Computed values

## gas-phase release of a singly charged bromine cation from MoClBr⁺ to form MoCl
ωB97M-V//ωB97X-D3(BJ) results
remark: not checked against measurements
E_diss at 0 K: 6.35 eV

## the gas-phase dissociation CHF=CF⁻ → CHFC + F⁻, parent molecule: 1,2-difluorovinyl radical
ωB97M-V//ωB97X-D3(BJ) results
remark: not checked against measurements
E_diss at 0 K: 3.01 eV

## the gas-phase dissociation GaHF⁺ → GaF⁺ + H
ωB97M-V//ωB97X-D3(BJ) results
remark: not checked against measurements
E_diss at 0 K: 3.49 eV

## gas-phase release of a singly charged oxygen cation from TaOF⁺ to form TaF
ωB97M-V//ωB97X-D3(BJ) results
remark: not checked against measurements
E_diss at 0 K: 13.23 eV

## the gas-phase dissociation AlCl2(SH)⁻ → AlCl(SH) + Cl⁻
ωB97M-V//ωB97X-D3(BJ) results
remark: not checked against measurements
E_diss at 0 K: 2.48 eV

## the gas-phase dissociation WCpH2⁺ → WH2⁺ (rearranged) + Cp
ωB97M-V//ωB97X-D3(BJ) results
remark: not checked against measurements
E_diss at 0 K: 5.77 eV

## gas-phase dissociation W(NtBu)2(NMe2)2⁻ → W(NtBu)2(NMe2)⁻ + NMe2
ωB97M-V//ωB97X-D3(BJ) results
remark: not checked against measurements
E_diss at 0 K: 2.51 eV

## gas-phase dissociation Ga(EtCp)Me2⁺ (rearranged) → Ga(EtCp)Me⁺ + CH3
ωB97M-V//ωB97X-D3(BJ) results
remark: not checked against measurements
E_diss at 0 K: 0.96 eV

## gas-phase dissociation AlH3(PMe3)⁻ (in loosely held pieces) → AlH2(PMe3) + H⁻
ωB97M-V//ωB97X-D3(BJ) results
remark: not checked against measurements; the ion is at best metastable; a dipole-bound anion wouldn't show in this basis
E_diss at 0 K: 2.37 eV

## the gas-phase dissociation SnCl2(CO)⁺ → SnCl2 + CO⁺
ωB97M-V//ωB97X-D3(BJ) results
remark: not checked against measurements
E_diss at 0 K: 4.93 eV

## the gas-phase dissociation SiCl4(PMe3)⁺ (in loosely held pieces) → SiCl3(PMe3)⁺ + Cl
ωB97M-V//ωB97X-D3(BJ) results
remark: not checked against measurements
E_diss at 0 K: 1.42 eV

## gas-phase dissociation GeH(NMe2)⁻ → GeH + NMe2⁻
ωB97M-V//ωB97X-D3(BJ) results
remark: not checked against measurements
E_diss at 0 K: 3.03 eV

## the gas-phase dissociation Si(CF3)⁺ (rearranged) → Si + CF3⁺
ωB97M-V//ωB97X-D3(BJ) results
remark: not checked against measurements
E_diss at 0 K: 5.47 eV

## dissociation of TiCl(NH2)3⁺ into TiCl(NH2)2 and NH2⁺ in the gas phase
ωB97M-V//ωB97X-D3(BJ) results
remark: not checked against measurements
E_diss at 0 K: 5.84 eV

## gas-phase dissociation ZnH(hmds)⁻ → ZnH⁻ + hmds, hmds: bis(trimethylsilyl)amido
ωB97M-V//ωB97X-D3(BJ) results
remark: not checked against measurements; the ion is at best metastable
E_diss at 0 K: 3.17 eV

## gas-phase dissociation NEt⁺ (rearranged) → C2H5 + N⁺, parent molecule: ethylnitrene
ωB97M-V//ωB97X-D3(BJ) results
remark: not checked against measurements
E_diss at 0 K: 10.84 eV

## the gas-phase dissociation YCp2⁻ → YCp + Cp⁻
ωB97M-V//ωB97X-D3(BJ) results
remark: not checked against measurements; spin-contaminated; a ground state's spin is unsure
E_diss at 0 K: 2.63 eV

## fragmentation of gaseous MoOBr3⁺ to MoOBr2⁺ and a neutral Br atom
ωB97M-V//ωB97X-D3(BJ) results
remark: not checked against measurements
E_diss at 0 K: 3.10 eV

## the gas-phase dissociation Pt(PF3)4⁺ → Pt(PF3)3⁺ + PF3
ωB97M-V//ωB97X-D3(BJ) results
remark: not checked against measurements
E_diss at 0 K: 1.06 eV

## the gas-phase dissociation ZrCpH3⁺ (rearranged) → ZrCpH2 + H⁺
ωB97M-V//ωB97X-D3(BJ) results
remark: not checked against measurements
E_diss at 0 K: 9.29 eV

## the gas-phase dissociation Ta(NEtMe)2⁻ → Ta(NEtMe) + NEtMe⁻
ωB97M-V//ωB97X-D3(BJ) results
remark: not checked against measurements; a ground state's spin is unsure
E_diss at 0 K: 3.43 eV

## gas-phase dissociation WOCl4(OMe2)⁺ → WCl4(OMe2)⁺ + O
ωB97M-V//ωB97X-D3(BJ) results
remark: not checked against measurements
E_diss at 0 K: 3.49 eV

## the gas-phase dissociation ReF⁺ → Re + F⁺
ωB97M-V//ωB97X-D3(BJ) results
remark: not checked against measurements; includes a large, rough spin-orbit shift
E_diss at 0 K: 13.48 eV

## loss of CO from gas-phase Fe(CO)3⁺ to form Fe(CO)2⁺
ωB97M-V//ωB97X-D3(BJ) results
remark: not checked against measurements; unsure, as CCSD(T) disagrees
E_diss at 0 K: 0.79 eV